DFT results

At the r2SCAN level, ordered In0.5Al0.5N (I-42d) shows a mean In on-site force constant of 250 N/m, a mean Al on-site force constant of 327 N/m and a mean N on-site force constant of 282 N/m.

At the r2SCAN+U level, CrSnO(BO3) (Pnma) shows a mean Cr on-site force constant of 390 N/m, a mean Sn on-site force constant of 159 N/m, a mean B on-site force constant of 598 N/m and a mean O on-site force constant of 313 N/m.